Relaxed structures from a DFT study of an O vacancy near the interface of HfO2/SiO2 on Si(001) (model 2)

They can include metastable forms and reference structures, such as a clean host or a free molecule. Learned potentials proposed many of the starting structures, and made any amorphous part.

A periodic cell (H4Hf33O129Si122, charge +2), relaxed in r2SCAN:
288
Lattice="10.8885 0 0 0 10.8885 0 -0.2638 -0.329 39.0348" pbc="T T T"
O 2.685 8.043 0.224
O 7.924 7.967 0.157
O 2.65 2.547 0.331
Si 8.988 9.159 0.547
Si 7.315 1.626 0.64
Si 1.602 6.873 0.616
Si 8.949 3.429 0.713
Si 6.814 6.864 0.659
Si 3.798 9.161 0.717
Si 1.574 1.396 0.771
Si 3.717 3.699 0.782
Si 10.74 8.016 1.737
Si 5.435 2.522 1.85
Si 10.751 2.518 1.947
Si 8.003 5.228 1.898
Si 8.064 10.748 2.025
Si 2.596 5.295 2.062
Si 5.336 8.015 2.051
Si 2.666 10.699 2.054
Si 9.434 6.625 3.196
Si 4.08 1.192 3.312
Si 1.186 3.925 3.336
Si 6.674 3.909 3.316
Si 1.196 9.321 3.263
Si 9.498 1.133 3.375
Si 4.005 6.614 3.389
Si 6.672 9.416 3.377
Si 8.081 2.541 4.647
Si 2.646 2.562 4.627
Si 8.089 7.993 4.617
Si 5.347 5.242 4.72
Si 10.744 5.303 4.669
Si 2.588 7.992 4.652
Si 10.822 10.667 4.719
Si 5.339 10.741 4.755
Si 1.31 1.181 6.011
Si 9.413 3.914 6.026
Si 1.252 6.635 6.025
Si 6.731 6.634 6.01
Si 3.947 9.349 6.038
Si 9.429 9.327 6.046
Si 6.733 1.211 6.054
Si 3.972 3.901 6.058
Si 10.816 2.547 7.351
Si 5.37 2.563 7.408
Si 2.613 5.284 7.392
Si 8.068 5.278 7.389
Si 5.342 7.982 7.364
Si 10.802 7.984 7.402
Si 2.626 10.719 7.41
Si 8.076 10.716 7.394
Si 4.012 1.185 8.737
Si 9.452 1.2 8.731
Si 1.265 3.909 8.738
Si 9.439 6.622 8.745
Si 6.707 9.335 8.73
Si 6.724 3.936 8.777
Si 3.984 6.641 8.758
Si 1.261 9.355 8.769
Si 2.66 2.56 10.071
Si 8.136 2.59 10.114
Si 5.347 5.289 10.127
Si 10.781 5.256 10.1
Si 2.636 8.012 10.14
Si 8.083 7.984 10.092
Si 5.361 10.702 10.081
Si 10.76 10.7 10.106
Si 1.268 1.197 11.371
Si 6.764 1.174 11.38
Si 1.229 6.623 11.448
Si 4.01 3.896 11.473
Si 6.741 6.64 11.472
Si 9.402 9.337 11.497
Si 4.02 9.384 11.495
Si 9.476 3.945 11.554
Si 0.031 2.54 12.82
Si 5.444 2.499 12.751
Si 2.604 5.275 12.78
Si 5.447 8.048 12.834
Si 8.047 10.746 12.827
Si 2.589 10.777 12.764
Si 8.046 5.295 12.911
Si 10.747 7.948 12.851
Si 4.041 6.633 14.041
Si 9.505 1.182 14.109
Si 3.971 1.264 14.092
Si 1.264 9.359 14.099
Si 6.728 3.814 14.231
Si 1.374 3.881 14.26
Si 9.342 6.693 14.342
Si 6.676 9.488 14.308
Si 4.971 4.919 15.304
Si 2.857 8.168 15.311
Si 3.405 3.139 15.419
Si 10.518 4.946 15.398
Si 10.658 10.542 15.444
Si 8.38 2.655 15.521
Si 4.892 10.546 15.525
Si 8.292 8.466 15.677
O 9.42 3.852 15.916
O 3.889 9.3 15.907
O 9.525 9.486 16.037
H 0.414 0.288 16.629
O 2.208 7.365 16.579
H 5.264 5.279 16.725
O 0.317 5.41 16.793
O 8.059 1.883 16.94
O 5.096 0.387 16.996
O 3.842 2.731 16.994
O 7.596 8.311 17.2
Si 1.201 6.524 17.476
Si 4.679 1.684 17.883
O 0.144 7.595 18.105
Si 7.627 1.457 18.429
O 6.102 2.039 18.632
O 2.063 5.673 18.571
Si 7.605 9.098 18.604
O 7.649 10.703 18.555
O 3.601 1.476 19.123
O 3.973 7.37 19.1
O 4.129 9.916 19.406
Si 10.44 7.958 19.533
O 8.866 8.493 19.512
O 8.66 2.04 19.559
O 6.366 8.564 19.553
Si 3.067 6.168 19.707
Si 4.782 8.525 19.872
Si 3.673 0.331 20.214
O 4.111 5.085 20.272
O 0.577 8.859 20.342
O 10.111 6.589 20.391
O 6.713 5.856 20.631
O 10.532 3.715 20.681
Si 9.691 2.31 20.79
O -0.125 1.054 20.919
O 2.068 6.626 20.936
O 2.298 -0.101 21.021
Si 5.419 5.107 21.218
Hf 8.245 6.89 21.319
O 4.668 0.703 21.423
O 4.289 8.375 21.441
O 5.663 3.572 21.65
Hf 2.015 8.537 21.698
Hf 0.164 5.29 21.789
Si 1.032 0.547 21.913
O 7.086 10.569 21.86
O 8.884 2.29 22.22
O 9.13 8.751 22.298
Si 5.708 0.27 22.532
O 9.111 5.653 22.487
O 6.827 7.976 22.529
O 5.095 5.744 22.759
Si 7.686 9.354 22.754
O 0.735 10.045 22.753
O 1.55 1.695 22.896
O 0.606 7.354 22.976
O 2.03 5.017 23.132
O -0.139 3.983 23.312
O 6.014 1.533 23.522
Hf 4.942 7.758 23.537
O 2.937 8.199 23.525
Hf 5.413 3.622 23.567
O 5.346 10.005 23.655
Hf 9.082 3.166 23.946
Hf 10.43 8.806 23.96
Hf 1.561 3.235 24.15
O 3.669 2.975 24.33
O 7.234 3.971 24.265
O 7.949 9.866 24.284
Hf 2.012 6.547 24.442
O 9.035 7.594 24.927
O 10.709 2.324 25.24
O 3.871 6.577 25.163
O 6.189 7.592 25.211
Hf 6.57 0.372 25.284
O 8.215 1.816 25.368
O 0.805 5.203 25.513
O -0.043 10.18 25.45
O 0.703 7.788 25.622
O 9.159 4.408 25.929
O 5.275 4.458 25.892
Hf 10.034 6.27 26.104
O 5.79 2.011 26.172
O 1.989 3.15 26.198
Hf 7.186 3.576 26.349
Hf 7.693 8.544 26.288
Hf 9.775 0.774 26.365
Hf 3.949 2.877 26.405
O 5.523 10.145 26.467
Hf 5.25 6.426 26.677
O 8.15 10.481 26.664
Hf 0.211 3.627 27.064
Hf 1.124 9.339 27.091
O 3.043 8.921 27.244
O 3.41 1.137 27.392
O 7.001 5.349 27.404
O 9.118 7.564 27.454
O 9.772 2.234 27.811
O 6.453 7.886 27.757
O 0.124 0.029 27.922
O 10.617 5.451 27.939
O 3.947 6.382 28.223
Hf 4.473 10.311 28.197
O 7.284 2.86 28.308
O 3.93 3.697 28.329
O 0.781 7.975 28.523
O 1.114 2.832 28.701
O 6.502 10.315 29.05
Hf 2.997 2.099 29.201
Hf 7.245 4.703 29.274
Hf 10.04 6.971 29.279
Hf 2.779 7.854 29.272
O 2.484 10.071 29.325
O 4.673 1.035 29.575
Hf 10.639 1.375 29.559
O 4.567 8.693 29.606
Hf 6.673 1.401 29.738
Hf 6.518 8.346 29.762
Hf 4.283 5.058 29.935
O 6.094 6.243 29.89
O 8.958 5.159 30.043
O 8.673 0.876 30.107
O 8.694 8.33 30.118
O 5.919 3.589 30.284
O 2.779 6.134 30.491
O 1.737 1.319 30.593
O -0.158 10.432 30.68
O 3.304 3.336 30.949
O 0.061 6.338 30.94
O 1.845 8.255 31.123
O -0.205 2.738 31.242
Hf 1.819 10.215 31.238
Hf 8.868 10.111 31.291
O 6.881 9.472 31.594
O 6.559 1.581 31.676
Hf 10.147 4.633 31.653
O 4.92 5.127 32.052
Hf 1.751 2.62 32.213
Hf 5.301 2.983 32.246
Hf 1.722 6.603 32.315
O 3.483 10.101 32.259
O 1.152 4.551 32.513
O 5.394 7.762 32.582
O 3.865 1.696 32.889
O 1.212 0.633 32.975
O 8.968 4.94 33.147
Si 6.245 9.061 33.059
Si 4.847 6.334 33.166
O 9.086 10.332 33.224
Si 4.051 0.123 33.433
O 3.292 6.547 33.491
O 0.414 7.405 33.532
O 5.498 10.347 33.738
O 6.001 3.377 33.996
O 7.418 8.605 34.071
O 5.81 5.96 34.393
Si 1.619 0.796 34.548
O 1.644 2.501 34.474
Si 8.62 9.584 34.615
O 3.086 0.148 34.755
Si 9.178 4.861 34.766
O 10.245 3.649 34.979
Si 6.234 4.547 35.083
Si -0.103 7.468 35.061
O 9.876 8.787 35.237
O 9.819 6.202 35.36
O 7.792 4.566 35.504
Si 0.832 3.474 35.602
O 0.612 0.34 35.69
O 1.619 4.839 35.775
O 7.992 10.492 35.791
O 1.178 7.406 36.056
O 5.312 4.359 36.367
Si 1.864 6.117 36.783
O 0.765 2.596 36.938
O 3.472 6.225 36.949
Si 0.193 1.08 37.103
O 9.49 1.125 37.218
Si 8.324 -0.001 37.337
Si 4.615 5.218 37.548
O 7.058 0.667 38.104
O 8.947 9.621 38.145
O 1.077 5.836 38.172
O 5.749 6.036 38.344
O 0.858 0.372 38.369
H 9.05 3.506 38.362
O 3.895 4.1 38.432
H 4.148 9.425 38.534

A periodic cell (H4Hf33O129Si122), relaxed in r2SCAN:
288
Lattice="10.8885 0 0 0 10.8885 0 -0.2638 -0.329 39.0348" pbc="T T T"
O 7.949 7.982 0.179
O 2.737 8.068 0.247
O 2.666 2.568 0.348
Si 9.02 9.172 0.544
Si 7.357 1.629 0.627
Si 1.647 6.892 0.583
Si 1.577 1.414 0.73
Si 8.975 3.437 0.71
Si 6.838 6.873 0.657
Si 3.843 9.186 0.728
Si 3.742 3.712 0.787
Si 10.772 8.02 1.724
Si 5.462 2.523 1.84
Si 10.77 2.524 1.946
Si 8.026 5.235 1.896
Si 2.672 10.721 2.034
Si 8.089 10.754 2.028
Si 2.612 5.309 2.057
Si 5.367 8.024 2.063
Si 9.459 6.634 3.189
Si 4.092 1.203 3.301
Si 1.203 3.936 3.332
Si 6.692 3.914 3.31
Si 1.215 9.332 3.253
Si 9.515 1.142 3.378
Si 4.019 6.625 3.39
Si 6.695 9.428 3.385
Si 8.093 2.548 4.65
Si 2.66 2.57 4.624
Si 8.109 7.998 4.618
Si 5.361 5.247 4.717
Si 10.757 5.307 4.669
Si 2.6 8.002 4.652
Si 10.838 10.671 4.717
Si 5.345 10.749 4.751
Si 1.322 1.187 6.01
Si 9.423 3.921 6.029
Si 1.261 6.641 6.025
Si 6.743 6.639 6.009
Si 9.443 9.332 6.049
Si 3.957 9.356 6.041
Si 6.739 1.217 6.054
Si 3.984 3.907 6.059
Si 10.822 2.549 7.353
Si 5.375 2.565 7.413
Si 2.62 5.288 7.394
Si 8.073 5.281 7.394
Si 5.349 7.985 7.367
Si 10.806 7.982 7.408
Si 2.631 10.723 7.414
Si 8.079 10.717 7.395
Si 4.015 1.187 8.745
Si 9.454 1.201 8.733
Si 1.268 3.913 8.742
Si 6.71 9.338 8.736
Si 6.726 3.939 8.782
Si 3.989 6.643 8.764
Si 9.437 6.626 8.757
Si 1.265 9.354 8.771
Si 2.658 2.562 10.077
Si 8.134 2.588 10.118
Si 5.348 5.29 10.135
Si 10.779 5.256 10.108
Si 2.636 8.01 10.146
Si 8.073 7.983 10.109
Si 5.359 10.699 10.091
Si 10.755 10.691 10.105
Si 1.263 1.187 11.366
Si 6.759 1.174 11.388
Si 4.008 3.9 11.481
Si 1.225 6.624 11.458
Si 6.726 6.641 11.499
Si 9.395 9.336 11.509
Si 4.017 9.378 11.508
Si 9.469 3.943 11.56
Si 0.017 2.52 12.81
Si 5.437 2.498 12.762
Si 2.598 5.272 12.791
Si 8.032 10.741 12.84
Si 2.583 10.775 12.766
Si 8.043 5.294 12.929
Si 10.737 7.945 12.864
Si 5.419 8.038 12.873
Si 9.488 1.183 14.118
Si 3.963 1.256 14.098
Si 4.001 6.628 14.096
Si 1.256 9.363 14.1
Si 6.717 3.813 14.244
Si 1.364 3.854 14.236
Si 6.663 9.485 14.328
Si 9.337 6.692 14.366
Si 4.952 4.902 15.326
Si 3.384 3.122 15.436
Si 10.526 4.927 15.385
Si 2.805 8.171 15.37
Si 10.647 10.541 15.447
Si 8.366 2.653 15.545
Si 4.872 10.545 15.549
Si 8.276 8.466 15.707
O 9.412 3.854 15.912
O 3.868 9.297 15.913
O 9.525 9.476 16.029
H 0.41 0.291 16.623
O 2.084 7.461 16.645
O 0.426 5.337 16.73
H 5.255 5.252 16.744
O 8.039 1.878 16.944
O 5.053 0.402 16.999
O 3.794 2.716 17.005
O 7.559 8.318 17.195
Si 1.176 6.478 17.529
Si 4.643 1.685 17.919
O 0.009 7.369 18.203
Si 7.601 1.452 18.449
O 2.116 5.631 18.548
O 7.558 10.703 18.525
O 6.08 2.066 18.615
Si 7.57 9.091 18.629
O 3.888 7.423 19.09
O 3.579 1.483 19.155
O 4.166 9.957 19.413
O 8.653 2.023 19.549
O 6.321 8.521 19.527
O 8.882 8.595 19.454
Si 10.344 7.898 19.612
Si 3.064 6.173 19.721
Si 4.745 8.535 19.89
Si 3.635 0.325 20.252
O 4.17 5.142 20.251
O 0.575 8.771 20.313
O 10.485 3.779 20.602
O 9.969 6.589 20.56
Si 9.656 2.374 20.812
O 6.775 5.79 20.756
O 2.022 6.551 20.934
O 2.231 -0.135 20.972
O 10.735 1.122 20.993
Si 5.417 5.097 21.281
O 4.231 8.36 21.44
O 4.589 0.698 21.485
O 5.585 3.547 21.675
Hf 8.252 6.712 21.676
Hf 1.958 8.495 21.742
Hf 0.242 5.242 21.843
O 6.989 10.488 21.795
Si 1.011 0.525 21.934
O 8.789 2.412 22.191
O 9.089 8.662 22.284
Si 5.662 0.22 22.556
O 6.796 7.939 22.622
Si 7.667 9.336 22.724
O 0.675 10.001 22.714
O 9.168 5.437 22.78
O 5.071 5.736 22.797
O 1.65 1.581 22.934
O 0.565 7.328 22.987
O -0.01 3.752 23.128
O 2.043 5.011 23.168
O 6.034 1.488 23.514
Hf 5.396 3.57 23.613
Hf 4.906 7.733 23.63
O 2.898 8.184 23.552
O 5.312 9.957 23.67
Hf 9.104 3.307 23.931
Hf 10.386 8.823 24.049
Hf 1.62 3.171 24.151
O 8.007 9.956 24.185
O 3.695 2.815 24.338
O 7.191 3.976 24.272
Hf 1.965 6.545 24.504
O 8.954 7.669 24.964
O -0.123 2.389 25.218
O 3.827 6.538 25.192
Hf 6.663 0.412 25.279
O 8.268 1.855 25.277
O 6.14 7.531 25.266
O 0.035 10.218 25.437
O 0.683 5.233 25.463
O 0.645 7.808 25.625
O 5.245 4.384 25.896
O 9.107 4.472 25.872
O 2.047 3.3 26.168
Hf 9.958 6.328 26.157
Hf 9.812 0.815 26.305
O 5.855 1.962 26.25
Hf 3.94 2.75 26.439
Hf 7.194 3.623 26.411
Hf 7.529 8.579 26.394
O 5.678 10.05 26.451
O 8.197 10.511 26.6
Hf 5.194 6.319 26.764
Hf 0.217 3.687 27.044
O 3.09 8.794 27.23
Hf 1.177 9.369 27.194
O 3.356 0.985 27.293
O 6.94 5.308 27.505
O 8.978 7.601 27.471
O 9.745 2.306 27.688
O 6.291 7.813 27.812
O 0.084 0.046 27.898
O 10.522 5.46 27.947
Hf 4.491 10.136 28.151
O 7.312 2.89 28.33
O 3.883 3.522 28.329
O 3.86 6.214 28.26
O 0.739 7.91 28.469
O 1.118 2.743 28.565
O 6.476 10.157 29.075
Hf 2.917 1.914 29.195
O 2.304 9.985 29.223
Hf 9.838 7.056 29.32
Hf 2.719 7.715 29.29
O 4.625 0.861 29.463
Hf 10.535 1.375 29.46
Hf 7.264 4.625 29.499
O 8.625 0.79 29.643
Hf 6.628 1.335 29.552
O 4.472 8.614 29.645
Hf 6.44 8.172 29.849
Hf 4.182 4.798 30
O 5.976 6.07 29.978
O 8.577 8.456 30.081
O 5.699 3.251 30.242
O 1.54 1.237 30.498
O 2.743 6.038 30.54
O 2.931 3.287 30.824
O 10.51 10.501 30.812
O -0.201 6.322 30.945
O 10.51 2.814 31.075
O 1.762 8.2 31.104
Hf 1.635 10.175 31.203
Hf 8.529 10.34 31.24
O 7.882 3.852 31.313
O 7.014 1.154 31.496
Hf 9.696 4.67 31.63
O 6.785 9.211 31.662
Hf 1.412 2.711 32.036
O 4.969 4.792 32.128
O 3.391 10.367 32.073
Hf 6.131 2.901 32.285
Hf 1.549 6.489 32.256
O 0.828 4.559 32.523
O 5.343 7.477 32.629
O 4.66 1.659 32.839
O 1.148 0.729 32.921
Si 6.19 8.774 33.119
Si 4.744 6.045 33.167
O 8.864 10.369 33.215
Si 4.206 0.173 33.269
O 9.006 5.36 33.326
O 3.171 6.249 33.377
O 0.526 7.533 33.581
O 5.359 10.014 33.742
O 6.571 3.353 34.147
O 7.412 8.445 34.142
Si 1.689 0.921 34.436
O 1.597 2.616 34.393
O 5.623 5.792 34.491
O 3.187 0.372 34.56
Si 8.558 9.548 34.578
Si 9.24 5.137 34.897
O 10.193 3.81 35.049
Si 0.019 7.63 35.095
Si 6.393 4.553 35.193
O 9.921 8.912 35.206
Si 0.815 3.564 35.542
O 0.778 0.388 35.645
O 10.015 6.367 35.574
O 7.866 4.965 35.72
O 1.642 4.906 35.756
O 7.912 10.406 35.812
O 1.332 7.549 36.086
O 5.461 4.247 36.477
Si 1.935 6.179 36.734
O 0.765 2.654 36.878
O 3.552 6.197 36.925
Si 0.251 1.118 37.005
O 9.539 1.081 37.097
Si 8.359 -0.02 37.288
Si 4.679 5.184 37.532
O 7.128 0.679 38.107
O 1.15 5.889 38.141
O 8.993 9.641 38.165
O 0.866 0.433 38.326
H 9.088 3.494 38.359
O 5.767 6.045 38.367
O 3.919 4.121 38.459
H 4.208 9.454 38.556

A periodic cell (H4Hf33O129Si122, charge +2), relaxed in r2SCAN:
288
Lattice="10.8885 0 0 0 10.8885 0 -0.2638 -0.329 39.0348" pbc="T T T"
O 7.868 7.923 0.156
O 2.645 7.99 0.208
O 2.59 2.511 0.32
Si 7.256 1.576 0.644
Si 1.555 6.823 0.593
Si 6.752 6.82 0.647
Si 8.936 9.109 0.553
Si 8.89 3.383 0.711
Si 3.748 9.115 0.71
Si 1.513 1.359 0.754
Si 3.656 3.657 0.796
Si 10.696 7.967 1.73
Si 5.38 2.479 1.855
Si 10.697 2.479 1.946
Si 7.946 5.186 1.892
Si 2.61 10.66 2.038
Si 8.017 10.704 2.031
Si 2.537 5.256 2.067
Si 5.285 7.974 2.05
Si 9.384 6.583 3.192
Si 4.025 1.149 3.311
Si 1.131 3.885 3.341
Si 6.624 3.87 3.318
Si 1.149 9.282 3.258
Si 9.45 1.094 3.379
Si 3.953 6.576 3.391
Si 6.623 9.374 3.38
Si 2.6 2.527 4.63
Si 8.047 7.957 4.62
Si 8.037 2.508 4.652
Si 5.303 5.21 4.723
Si 10.696 5.268 4.674
Si 2.544 7.961 4.656
Si 10.781 10.632 4.72
Si 5.293 10.705 4.757
Si 1.269 1.146 6.017
Si 9.37 3.881 6.036
Si 1.209 6.603 6.03
Si 6.69 6.6 6.016
Si 3.906 9.316 6.047
Si 6.69 1.177 6.059
Si 3.931 3.867 6.063
Si 9.39 9.294 6.05
Si 5.335 2.535 7.416
Si 10.781 2.519 7.36
Si 2.578 5.256 7.399
Si 8.031 5.25 7.4
Si 5.308 7.954 7.374
Si 10.765 7.955 7.411
Si 2.591 10.691 7.42
Si 8.041 10.687 7.401
Si 3.979 1.159 8.749
Si 9.419 1.173 8.742
Si 1.233 3.882 8.749
Si 6.676 9.308 8.742
Si 6.69 3.909 8.789
Si 3.952 6.613 8.77
Si 9.404 6.597 8.758
Si 1.229 9.327 8.779
Si 2.634 2.541 10.085
Si 8.109 2.567 10.127
Si 10.754 5.236 10.112
Si 5.322 5.268 10.142
Si 8.054 7.963 10.111
Si 5.335 10.681 10.093
Si 10.734 10.677 10.117
Si 2.61 7.989 10.153
Si 1.245 1.174 11.384
Si 6.739 1.152 11.396
Si 3.989 3.878 11.491
Si 1.204 6.601 11.463
Si 6.714 6.62 11.498
Si 9.379 9.318 11.514
Si 3.999 9.363 11.511
Si 9.451 3.927 11.568
Si 0.011 2.524 12.829
Si 5.429 2.484 12.772
Si 2.587 5.261 12.799
Si 8.026 10.73 12.846
Si 2.576 10.763 12.779
Si 8.033 5.282 12.936
Si 10.73 7.934 12.87
Si 5.422 8.032 12.863
Si 3.959 1.246 14.113
Si 9.486 1.174 14.123
Si 4.01 6.623 14.077
Si 1.254 9.347 14.114
Si 6.716 3.8 14.255
Si 1.362 3.858 14.269
Si 6.663 9.471 14.335
Si 9.333 6.684 14.37
Si 4.956 4.908 15.322
Si 3.398 3.123 15.438
Si 10.525 4.939 15.413
Si 2.836 8.168 15.355
Si 8.382 2.653 15.549
Si 10.652 10.539 15.451
Si 4.887 10.539 15.556
Si 8.288 8.465 15.711
O 9.42 3.854 15.934
O 3.877 9.3 15.939
O 9.528 9.48 16.052
H 0.414 0.292 16.63
O 2.172 7.408 16.644
H 5.249 5.264 16.743
O 0.362 5.384 16.796
O 5.109 0.386 17.023
O 8.093 1.889 16.977
O 3.856 2.723 17.01
O 7.603 8.334 17.237
Si 1.192 6.513 17.52
Si 4.704 1.69 17.907
O 0.092 7.517 18.177
Si 7.663 1.478 18.472
O 2.073 5.676 18.616
Si 7.621 9.117 18.647
O 7.68 10.726 18.604
O 6.13 2.052 18.653
O 3.946 7.414 19.139
O 3.634 1.506 19.159
O 4.133 9.942 19.439
O 8.881 8.527 19.55
O 8.697 2.09 19.598
Si 10.425 7.962 19.597
O 6.361 8.586 19.564
Si 3.078 6.19 19.742
Si 4.789 8.553 19.905
Si 3.693 0.359 20.247
O 4.15 5.134 20.302
O 0.619 8.847 20.355
O 10.105 6.615 20.517
O 10.613 3.793 20.693
O 6.768 5.872 20.695
Si 9.739 2.402 20.819
O -0.096 1.133 20.983
O 2.077 6.611 20.993
O 2.314 -0.06 21.052
Si 5.447 5.151 21.262
O 4.697 0.712 21.456
Hf 8.297 6.813 21.504
O 4.319 8.396 21.481
O 5.669 3.605 21.668
Hf 0.303 5.344 21.82
Hf 2.023 8.564 21.751
O 7.137 10.55 21.785
Si 1.064 0.594 21.957
O 8.936 2.455 22.25
O 9.196 8.686 22.308
Si 5.8 0.289 22.505
O 6.891 8.007 22.605
O 9.15 5.525 22.651
Si 7.782 9.387 22.722
O 5.141 5.787 22.798
O 0.747 10.078 22.76
O 1.61 1.705 22.967
O 0.635 7.4 23.026
O 0.038 4.03 23.303
O 2.146 5.088 23.264
O 6.162 1.576 23.445
Hf 5.472 3.603 23.585
Hf 4.997 7.792 23.588
O 2.99 8.271 23.572
O 5.483 10.068 23.687
Hf 9.156 3.446 23.915
Hf 10.451 8.918 24.046
Hf 1.656 3.255 24.207
O 8.17 10.026 24.175
O 7.248 4.11 24.281
O 3.732 2.94 24.357
Hf 2.054 6.641 24.522
O 9.05 7.758 25.101
Hf 6.755 0.458 25.215
O 3.945 6.632 25.183
O 8.326 1.97 25.31
O -0.086 2.524 25.292
O 6.26 7.655 25.28
O 0.142 10.382 25.429
O 0.744 7.98 25.593
O 0.861 5.402 25.72
O 5.309 4.473 25.946
O 5.856 2.047 26.041
O 9.232 4.595 25.964
Hf 9.895 0.935 26.326
O 2.07 3.282 26.274
Hf 7.259 3.648 26.335
Hf 10.088 6.477 26.293
Hf 4.019 2.865 26.416
Hf 7.674 8.67 26.456
O 5.802 10.156 26.477
O 8.305 10.604 26.605
Hf 5.325 6.43 26.685
Hf 1.347 9.579 27.038
Hf 0.257 3.801 27.143
O 3.257 8.914 27.166
O 3.439 1.055 27.319
O 7.082 5.369 27.45
O 9.148 7.759 27.65
O 9.794 2.362 27.795
O 6.421 7.888 27.848
O 0.226 0.173 27.92
O 10.548 5.61 28.143
Hf 4.621 10.241 28.143
O 7.169 2.815 28.232
O 3.993 6.322 28.215
O 0.921 8.027 28.209
O 3.959 3.621 28.361
O 1.12 2.925 28.782
Hf 2.97 2.012 29.146
Hf 2.835 7.811 29.128
O 6.587 10.257 29.108
O 2.443 9.976 29.213
Hf 7.274 4.576 29.308
Hf 10.314 7.338 29.397
O 4.668 0.953 29.517
Hf 10.585 1.459 29.553
O 4.567 8.68 29.639
Hf 6.657 1.386 29.708
Hf 6.512 8.229 29.869
Hf 4.28 4.978 29.956
O 6.136 6.158 29.965
O 8.642 0.961 30.066
O 8.926 4.185 30.139
O 8.705 8.354 30.242
O 5.897 3.491 30.298
O 1.732 1.189 30.529
O 2.808 6.184 30.461
O 10.599 10.427 30.621
O 1.293 8.117 30.749
O 3.297 3.22 30.919
O 10.657 6.1 30.927
Hf 1.656 10.096 31.111
Hf 8.728 10.204 31.298
O -0.168 2.509 31.4
O 6.814 9.396 31.633
O 6.538 1.452 31.669
Hf 10.034 4.397 31.734
O 4.824 4.985 32.049
Hf 1.736 2.492 32.191
Hf 5.232 2.813 32.231
Hf 1.562 6.491 32.175
O 3.211 9.778 32.276
O 1.156 4.461 32.442
O 5.397 7.596 32.526
O 3.792 1.441 32.765
O 1.124 0.509 32.927
O 8.785 4.889 33.133
Si 4.722 6.221 33.122
Si 6.179 8.914 33.067
O 8.975 10.324 33.233
O 3.161 6.531 33.327
Si 3.862 -0.122 33.367
O 0.35 7.323 33.469
O 5.312 10.137 33.695
O 5.859 3.254 34.004
O 7.355 8.524 34.094
O 1.561 2.397 34.428
O 5.61 5.838 34.403
Si 1.496 0.682 34.504
Si 8.551 9.527 34.611
O 2.951 0.009 34.717
Si 9.058 4.812 34.733
O 10.172 3.614 34.878
Si -0.17 7.394 35
Si 6.112 4.439 35.078
O 9.833 8.731 35.177
O 9.724 6.149 35.313
Si 0.747 3.406 35.536
O 7.679 4.495 35.48
O 0.491 0.277 35.666
O 1.55 4.76 35.733
O 7.921 10.412 35.802
O 1.109 7.32 35.998
O 5.244 4.254 36.399
Si 1.8 6.042 36.742
O 0.654 2.551 36.881
O 3.41 6.151 36.901
Si 0.101 1.033 37.08
O 9.401 1.077 37.215
Si 8.25 -0.063 37.344
Si 4.551 5.166 37.545
O 6.984 0.601 38.113
O 1.029 5.789 38.144
O 8.896 9.571 38.149
O 0.791 0.348 38.345
O 5.683 6.005 38.325
H 8.995 3.458 38.361
O 3.822 4.084 38.46
H 4.102 9.378 38.528
